First-principles data

monoclinic Mg₃Ir₄Al₇ (C2/m) was studied in DFT (r2SCAN), where its avg. Bader charge (Mg) equals 1.58 e, its avg. Bader charge (Ir) equals -4.25 e and its avg. Bader charge (Al) equals 1.75 e.
tetragonal Ag₂ScAlTe₄ (I4̄) was studied in r2SCAN+rVV10, where its avg. Bader charge (Ag) equals 0.17 e, its avg. Bader charge (Sc) equals 1.67 e, its avg. Bader charge (Al) equals 2.00 e and its avg. Bader charge (Te) equals -1.00 e.
Within DFT (r2SCAN), hexagonal Hf₆GeBi₂ (P6̄2m) is found to have an avg. Bader charge (Hf) of 0.91 e, an avg. Bader charge (Ge) of -2.05 e and an avg. Bader charge (Bi) of -1.70 e.
monoclinic Cs₃LiU₂S₆ (C2/m) was studied in r2SCAN+rVV10, where its avg. Bader charge (Cs) equals 0.78 e, its avg. Bader charge (Li) equals 0.92 e, its avg. Bader charge (U) equals 2.11 e and its avg. Bader charge (S) equals -1.25 e.
Within DFT (r2SCAN), Ba2Ti6O11N2 (C2/m) is found to have an avg. Bader charge (Ba) of 1.64 e, an avg. Bader charge (Ti) of 2.26 e, an avg. Bader charge (O) of -1.26 e and an avg. Bader charge (N) of -1.53 e.
tetragonal Ba₂CoCuN (P4/mmm) was studied in DFT (r2SCAN), where its avg. Bader charge (Ba) equals 1.15 e, its avg. Bader charge (Co) equals 0.12 e, its avg. Bader charge (Cu) equals -0.92 e and its avg. Bader charge (N) equals -1.50 e.
Within r2SCAN+rVV10, tetragonal CaZnSb₂ (I4/mmm) is found to have an avg. Bader charge (Ca) of 1.40 e, an avg. Bader charge (Zn) of 0.28 e and an avg. Bader charge (Sb) of -0.84 e.
Within DFT (r2SCAN), orthorhombic LuSc₂Pd₄Si₄ (Immm) is found to have an avg. Bader charge (Lu) of 1.72 e, an avg. Bader charge (Sc) of 1.60 e, an avg. Bader charge (Pd) of -0.93 e and an avg. Bader charge (Si) of -0.30 e.